Simulation summary

At the r²SCAN level, Y$_{12}$Co$_{6}$Ni (space group Im-3, No. 204) shows a site moments (Y) of 0.15 μB, a site moments (Co) of -0.94 μB and a site moments (Ni) of -0.13 μB.
At the r²SCAN level, Co$_{4}$Ni$_{5}$ (space group I4/m, No. 87) shows a site moments (Co) of 2.01 μB.
According to r2SCAN+rVV10, NaYPaS$_{4}$ (space group Imma, No. 74) has a site moments (Pa) of 0.92 μB.
At the r²SCAN level, TaCo$_{2}$Ni (space group I-4m2, No. 119) shows a site moments (Ta) of -0.24 μB and a site moments (Ni) of 0.06 μB.
At the r²SCAN level, Sc$_{2}$Ni$_{9}$Zn (space group P4/mmm, No. 123) shows a site moments (Sc) of -0.09 μB.
At the r2SCAN+rVV10 level, VMoSe$_{4}$ (space group P-6m2, No. 187) shows a site moments (V) of 1.03 μB.
At the r²SCAN level, Yb$_{2}$RuOsO$_{6}$ (space group C2/m, No. 12) shows a site moments (Yb) of 0.54 μB, a site moments (Ru) of 0.52 μB and a site moments (Os) of 1.02 μB.
According to r2SCAN+U, KTl$_{2}$VF$_{6}$ (space group P2$_{1}$/c, No. 14) has a site moments (V) of 1.53 μB.